Fr2KAlCl6 (Fm-3m), (110) surface, 15.0 Å film
functional: PBEsol
electron affinity: 2.19 eV

Sc2HfB6 (P6/mmm)
functional: MACE-MPA-0 (machine-learned potential)
K_0: 223 GPa

Pd2Ni, (001) film, about 12 Å thick ({110} on the underlying cubic axes), with Rh for the outermost Pd
functional: r2SCAN
mean density of states in a window of roughly ±0.2 eV centred on E_F: 0.919 states/eV per atom
spin polarization ratio near the Fermi energy: -67.16 %
largest single-site spin moment (m_max): 1.301 μ_B

La2GaN3 (C2/c), (001) surface, 5.9 Å film
functional: HSE06
ionization potential (IP): 4.27 eV

Ga5AlAs5Sb (Pm, no. 6), neutral antisite aluminum on the gallium sublattice (Al_Ga) (site 1 of 5), 24-atom cell, chemical potentials of the pure elements
functional: PBEsol
energy of formation: -0.17 eV

AgCu9 (P4/m, no. 83), (101) surface, 12.2 Å thick film
functional: r2SCAN
remark: doubtful
mean density of states in a window of roughly ±0.2 eV centred on E_F: 0.284 states/eV per atom

SmTlSe2 (R-3m, no. 166)
functional: r2SCAN
mean density of states in a window of roughly ±0.2 eV centred on E_F: 1.355 states/eV per atom
average electron speed at the Fermi level: 0.757 10⁵ m/s
spin polarization ratio near the Fermi energy: 87.35 %
largest single-site spin moment (m_max): 5.102 μ_B

Sc8PdCu2 (C2/m, no. 12), (110) surface, 13.4 Å thick film
functional: r2SCAN
mean nearest-neighbour (NN) spacing: 2.625 Å
z_max − z_min of the slab's atomic positions: 12.86 Å
minimum atomic pair distance r_min: 2.540 Å

MnAsSe, film, in (001) orientation,, roughly 8 angstroms thick, using the ordered phase's crystallographic axes, outermost arsenic atoms replaced by phosphorus
functional: HSE06
theoretical VBM–CBM gap: 0.00 eV

HPN2 (P212121), neutral N vacancy (3-fold site), 32-atom cell
functional: DD-r2SCANH
remark: doubtful
theoretical max. energy gap near E_F: 3.768 eV

Mg4HfAg5 (P4/mmm, no. 123)
functional: PBEsol
heat of formation: -0.19 eV per atom

Nb3Au (P4/mmm)
functional: v2-sregTM
mean density of states in a window of roughly ±0.2 eV centred on E_F: 0.957 states/eV per atom
average electron speed at the Fermi level: 3.654 10⁵ m/s

SrZn2 (P6/mmm), In substituting for Zn, 1 in 24
functional: WC
remark: doubtful: it includes the strain energy of another functional's geometry
substitution energy: -0.45 eV

Y3Pt2AgIn3 (P-62m), (10-10) surface, 13.3 Å film
functional: r2SCAN
electron work function: 3.48 eV

CuPtSb (F-43m, no. 216), (110) surface, 6.4 Å thick film
functional: PBEsol
theoretical VBM–CBM gap: 0.00 eV

Sr2Bi2O2Te3 (C2/m), (010) surface, 8.5 Å film
functional: WC
remark: doubtful: it includes the strain energy of another functional's geometry
surface energy: 0.57 J/m²

MnBiO4 (Cmmm), Mg substituting for Mn, 1 in 4
functional: r2SCAN
lattice parameter along the a axis: 6.639 Å
unit-cell parameter b: 6.579 Å
c lattice constant: 3.253 Å
average distance from the dopant site to its 6 nearest neighbors: 2.083 Å
change in average atomic volume: -1.012 %

Co4Ni3 (Immm, no. 71)
functional: PBEsol
wavenumber of the lowest-lying optical phonon at the Brillouin zone centre (negative if imaginary): 92.98 1/cm

CeRuAsO (P4/nmm, no. 129)
functional: HSEsol
theoretical VBM–CBM gap: 0.00 eV

La8Rh3Co (R-3m, no. 166)
functional: HSE06
mean density of states in a window of roughly ±0.4 eV centred on E_F: 0.797 states/eV per atom

Ba2GaSe (Cmcm, no. 63), (001) surface, 9.0 Å thick film
functional: r2SCAN
mean density of states in a window of roughly ±0.2 eV centred on E_F: 0.344 states/eV per atom

CdHgTe2 (I-42d), (110) surface, 13.8 Å film
functional: HSE06
electron affinity: 4.13 eV

LaOs2B2 (Fddd, no. 70)
functional: r2SCAN
lattice parameter along the a axis: 6.581 Å
unit-cell parameter b: 9.182 Å
c lattice constant: 10.18 Å

digallium pentatelluride (Ga2Te5) (I4/m, no. 87), vanadium incorporated on the gallium sublattice, 1 out of 8
functional: Hartree-Fock
M_tot per cell: 2 μ_B
largest single-site spin moment (m_max): 2.115 μ_B

CaZrN2 (Imma, no. 74)
functional: LDA (VWN)
mean density of states in a window of roughly ±0.4 eV centred on E_F: 0.138 states/eV per atom

Sr2CdO3 (Immm), neutral F interstitial, 30-atom cell
functional: r2SCAN
M_tot per cell: 1 μ_B
largest single-site spin moment (m_max): 0.393 μ_B

Ti4GaGe7 (C2, no. 5), silicon incorporated on the germanium sublattice (Si_Ge) (site 1 of 5), 1 out of 28
functional: SOGGA
remark: doubtful: it includes the strain energy of another functional's geometry
substitution energy: -0.15 eV

MoWO6 (P-1, no. 2)
functional: r2SCAN+rVV10
remark: doubtful
m_h* (harmonic average over directions): 1.679 m_e

MgRh2BiO6 (R3, no. 146), nitrogen incorporated on the oxygen sublattice (N_O) (3-fold site), 1 out of 24
functional: PBEsol
mean density of states in a window of roughly ±0.4 eV centred on E_F: 0.300 states/eV per atom

Ge2Si3 (C2/c, no. 15)
functional: TM
remark: doubtful: it includes the strain energy of another functional's geometry
heat of formation: 0.01 eV per atom

HgZn2Se3 (Cc, no. 9), cadmium incorporated on the mercury sublattice (Cd_Hg), 1 out of 6
functional: OFR2
remark: doubtful: it includes the strain energy of another functional's geometry
substitution energy: -0.90 eV

Sc6IrSb2 (P-62m, no. 189), (10-10) surface, 6.6 Å thick film
functional: r2SCAN+SOC
mean density of states in a window of roughly ±0.2 eV centred on E_F: 1.025 states/eV per atom